First-principles data

compound; space group; system; functional; remark; result
dipolar dissociation (DD) channel e⁻ + YCl3(C2H4) → Cl⁻ + [YCl2(C2H4)]⁺ + e⁻ (gas phase); -; -; B2GP-PLYP-D3(BJ)//ωB97X-D3(BJ); not checked against measurements; 0 K thermochemical threshold energy 7.91 eV
the reaction CH3NH2* → CH3* + NH2* on Si-terminated tetragonal WSi2(112); -; -; RPBE//rev-vdW-DF2; not checked against measurements; reaction energy with each species adsorbed separately -1.34 eV
F atom transfer from adsorbed SiHF3 to the Si-terminated C54-TiSi2(111) surface, leaving SiHF2*; -; -; rev-vdW-DF2; a lower path, on which other bonds change too, may exist; "d(F–Si) at the transition state for the bond being cleaved 1.73 Å; ν_imag of the transition state (magnitude, slab frozen) 113 cm-1; total net Bader charge of the adsorbed species in the TS geometry -0.46 e; ZPE correction to the forward barrier -0.04 eV"
aqueous half-reaction [RuF2(OH)2(H2O)2] + e⁻ ⇌ [RuF2(OH)2(H2O)2]⁻; -; -; LC-ωPBE-D3(BJ)/SMD//B3LYP-D4 with no outer waters and a literature proton hydration energy; "the same calculation in ωB97M-V/SMD missed its lab check; the method's mean absolute error on like measurements is 0.44 V"; standard reduction potential on the SHE scale 0.05 V
InAl7N8; Cm; interstitial Mo, an ordered alloy; DFT (r2SCAN); this charge state isn't settled; Bader charge of the Mo atom in charge state +4 1.52 e
interstitial H in amorphous InGaZnO4 (cooled at 270 K/ps); -; 168-atom sample no. 4, Fermi level at the conduction band minimum, against ½H2; HISS; "a learned potential made the glass; not checked against measurements"; "E_f at the most stable site (q = +1) -1.02 eV; minimum E_form over sites (q = -1, non-hydride structures omitted at q = -1) -0.20 eV"
amorphous SiO2 with 4.1 F per nm²; -; "C atom (in CH3; bonded to 3 H, and to Si of the surface) of reacted AlMe3 (split into C2H6Al (on F and O) and CH3 (on Si)), coverage 0.69 per nm²"; HSE06 ΔSCF on r2SCAN+rVV10 geometries; "its lab check passed, but had no case like this; one small patch, and a learned potential made the glass; the surface is metastable, as it has a lower form; other products may be lower"; C 1s binding energy (referenced to the vacuum level of the adsorbate-free surface, calibrated to one measured line) 290.54 eV
zirconium disilicide; Cmcm, no. 63; H interstitial, most favorable position, H surrounded by 2 Si and 2 Zr atoms, with respect to H in gaseous H2; DFT (r2SCAN); not checked against measurements; "E_sol (no ZPE) 0.98 eV; ZPE-corrected solution energy 1.04 eV"
monoclinic (P21/c) Hf0.5Zr0.5O2 with Gd on 12.5% of the cation sites and compensating vacancies on 3.12% of the O sites; -; clamped to the polar phase's (001) plane at -2% biaxial strain, in its own lowest orientation, one quasi-random Hf14Zr14Gd4O62 cell; DFT-PBEsol; not checked against measurements; "mean static dielectric constant at fixed strain 18.4; strain-clamped static relative permittivity normal to the film, longest cell axis out of plane and unique twofold axis in plane 16.3; direction-averaged optical permittivity 5.03; ε_min^S (static, smallest principal value) 16.1; intermediate principal value of the clamped static dielectric tensor 19.0; largest principal static dielectric constant at fixed strain 20.1"
surface reaction CH3CH2OH(ads) + F(ads) → CH3CH2O(ads) + HF(ads) on Mo(110) bearing 10.7 preadsorbed F per nm²; -; periodic surface cell of 1.12 square nanometres; rev-vdW-DF2; "this method missed its lab check on clean surfaces' barriers; the layer has a lower arrangement that the search missed"; transition-state destabilisation relative to the clean surface, both energies referenced to the gas (positive = less stable) 0.33 eV
non-crystalline Si3N4 with 4.3 surface NH2 and 4.3 surface NH per square nanometer; -; "HfCl4 adsorbed on a full inhibitor layer of benzenethiol (bound by PhSH + NH2* → C6H5S* + NH3; 3.4 per nm²), less one molecule per cell,, 1.16 nm² periodic slab model"; r2SCAN+rVV10; "one patch of a glass that a learned potential made; the slab has a lower form"; "nearest-neighbor distance from the molecule's Cl to surface H 2.26 Å; nearest-neighbor distance from the molecule's Hf to surface N 2.45 Å; height of the precursor Hf atom above the topmost heavy atom of the undisturbed layer -1.2 Å; Bader charge of the adsorbate -0.14 e"
one Ru adatom on the Cu(111) surface biaxially compressed by 1.5%; -; -; transition-state theory on PBEsol with r2SCAN+rVV10's prefactor; "not checked against measurements; only a scale, as the barrier is under 3 kT"; "surface-diffusion hop rate per path, lowest-barrier direction, 25 °C 1e+12 s⁻¹; surface-diffusion hop rate per path, lowest-barrier direction, 100 °C 1.1e+12 s⁻¹; surface-diffusion hop rate per path, lowest-barrier direction, 250 °C 1.3e+12 s⁻¹; surface-diffusion hop rate per path, lowest-barrier direction, 400 °C 1.4e+12 s⁻¹"
interstitial F at the Σ3 (112)[1-10] symmetric tilt grain boundary in fluorite CoSi2; -; 1 solute atom per 1.04 nm²; RPBE; not checked against measurements; E_seg at the most stable site, relative to a bulk CoSi2 interstitial site (negative = bound) -2.40 eV
Mo3Si; Pm-3n; randomly placed Mo atoms on Si sites, 12.0 per 100 lattice sites, or 48% of the Si sites; DFT-PBEsol; -; "D_calc 9.75 g/cc; volume dilatation referred to a perfect lattice of as many sites (uncertain by no less than 0.5 percentage points) 4.1 %"
homogeneous gas-phase protolytic reaction between Zn(C2H5)2 and HCl producing Zn(C2H5)Cl and C2H6; -; -; transition-state theory with Eckart tunneling on PBE0-D3(BJ)//ωB97X-D3(BJ); the same calculation in ωB97M-V missed its lab check on rates; "log10(k_∞/cm³ molecule⁻¹ s⁻¹) at 100 °C -14.5; log10(k_∞/cm³ molecule⁻¹ s⁻¹) at 200 °C -14.3; log10(k_∞/cm³ molecule⁻¹ s⁻¹) at 300 °C -14.0; log10(k_∞/cm³ molecule⁻¹ s⁻¹) at 400 °C -13.9"
Cu diffusing along the (11-23)[1-100] STGB of hcp Ru; -; -; DFT (r2SCAN); this method missed its lab check; "E_m of the substitutional Cu–Ru vacancy pair along [1-100] 1.23 eV; E_m of the substitutional Cu–Ru vacancy pair along [11-2-2] 1.33 eV; Cu interstitial/interstitialcy migration energy, [1-100] direction 0.50 eV; Cu interstitial/interstitialcy migration energy, [11-2-2] direction 1.25 eV"
amorphous InGaZnO_x (In/Ga/Zn molar ratio 1/1/4); -; "O atom (bonded to 4 Zn; 2.98 Å from the defect) at an O vacancy holding one H (charge -1; as H on metal; the missing O was bonded to 1 In, 1 Ga and 2 Zn; nearest metals Zn at 1.6 Å, In at 1.6 Å, Zn at 2.1 Å, Zn at 2.4 Å and Ga at 2.9 Å)"; HSE06 on r2SCAN geometries; "such values missed their lab check; a learned potential made the glass; it may ionize in a larger cell; metals trap two of the electrons, and in HSE06 such forms are almost never as stable as charge +1"; ¹⁷O quadrupolar coupling constant C_Q -2.53 MHz
reaction of HF with Si(OH)(PH2)(SiH3)2 in water to give SiF(OH)(PH2)(SiH3) and SiH4; -; non-ionized species at 1 mol·L⁻¹ in pure water, solvent not modeled explicitly; PBE0-D3(BJ)/SMD//B3LYP-D4; "checked against only a few measurements; the continuum hydrates HF too weakly"; Gibbs free energy of reaction at 25 °C -117.3 kJ/mol
diamond cubic Si; Fd-3m; Al on Si's site next to interstitial Fe, charge 0, spin 3/2, about Cs symmetry, nucleus: Si with 3 Si at 2.35 to 2.36 Å, 1 Al at 2.49 Å and 1 Fe at 2.68 Å, 2.68 Å from the atom with the most spin; hybrid DFT (HSE06); -; "spin density integrated over the atom's Voronoi cell 0.024 electrons; net s-electron spin within the atom's projector augmented-wave sphere 0.003 electrons; local p-channel spin population (PAW-sphere projection) 0.010 electrons"
NH3 attack on a SiF3-OSi(OH)3 cluster representing SiO2 with Si–O bond rupture in aqueous medium; -; 3 additional explicit water molecules, 1 M etchant, associative mechanism; ωB97M-V/C-PCM//B3LYP-D4; this method missed its lab check; "maximum Gibbs energy rise from the reactants or any on- or off-path minimum to a later transition state at 25 °C 71.1 kJ/mol; log10(k_Eyring/s⁻¹) per bond at 25 °C with 1 mol/L etchant 0.3"
gaseous BF2(OH2); -; name: aquadifluoroboron; ωB97M-V without VV10//ωB97X-D3(BJ); -; dipole moment μ 4.25 D
the gas-phase dissociative electron attachment e⁻ + HfCl2(NMe2) → HfCl2 + NMe2⁻; -; -; B2GP-PLYP-D3(BJ)//ωB97X-D3(BJ); "not checked against measurements; spin-contaminated"; 0 K thermochemical threshold energy 3.75 eV
PF5 adsorbed on hydroxylated α-Al2O3(0001), with 15.3 bridging OH per nm²; -; coverage 0.73 per nm², intact; r2SCAN+rVV10; "not checked against measurements; at best metastable, as a reacted form is lower in r2SCAN+rVV10; a bond of the surface opens"; ΔE_ads (negative means binding) -1.27 eV
gaseous ZrH3(SH)⁺; -; doublet, rearranged, cation of: trihydrido(sulfanyl)zirconium; ωB97X-D3(BJ); -; "shortest zirconium–hydrogen distance 1.798 Å; distance between Zr and S 2.336 Å"